With r2SCAN, we obtain for interstitial Zn in amorphous Hf41Si11N48 (geometry-optimized from the largest cavities, site average) (remark: a learned potential made the glass) a Bader charge of Zn (at the easiest hop's saddle) of -0.05 e, a Bader volume of Zn (at the easiest hop's saddle) of 17.9 Å³, a magnetic moment of Zn (at the easiest hop's saddle) of 0 μB and a distance from Zn to its nearest atom (at the easiest hop's saddle) of 2.02 Å.
Calculations on a surface Zn atom (bonded to 3 S, and to N of the adsorbate; 0.2 Å below the adsorbate-free surface's top heavy atom) beside intact adsorbed aniline on bare zinc-blende ZnS(110) (coverage 0.82 per nm²) with r²SCAN on r²SCAN+rVV10 geometries yield a Bader charge of Zn (ground state) of 0.97 e and a Bader charge of Zn (with the core hole, counting its charge) of 1.47 e.
Calculations on vacancy-mediated zinc diffusion in Ni2Al3 [P-3m1, No. 164] (on the Ni sublattice, in a pair with one Ni vacancy) with r2SCAN yield a Bader charge of Zn (in the lowest state) of -1.45 e, a magnetic moment of Zn (in the lowest state) of 0 μB, a relaxation volume (in the lowest state) of 3.4 Å³, a shortest Zn-Al distance (in the lowest state) of 2.53 Å and a shortest Zn-Ni distance (in the lowest state) of 2.70 Å.
With r²SCAN on r²SCAN+rVV10 geometries, we obtain for a surface Zn atom (bonded to 3 O, and to F of the adsorbate; level with the adsorbate-free surface's top heavy atom; Zn-O 1.93 to 2.08 Å, Zn-adsorbate F 1.94 Å) beside reacted HF (split into F (on Zn) and H (on O)) on adsorbate-free wurtzite-type ZnO(10-10) (adsorbed at an areal density of 0.75/nm²) (remark: other products may be lower) a Bader charge of Zn (ground state) of 1.33 e and a Bader charge of Zn (with the core hole, counting its charge) of 1.92 e.
Calculations on zinc incorporated on the nitrogen sublattice in TaN [P-6m2, No. 187] with r2SCAN yield a Bader charge of Zn of -0.82 e, a magnetic moment of Zn of 0.2 μB, a relaxation volume of 12.3 Å³, a shortest Zn-Ta distance of 2.34 Å and a shortest Zn-N distance of 2.94 Å.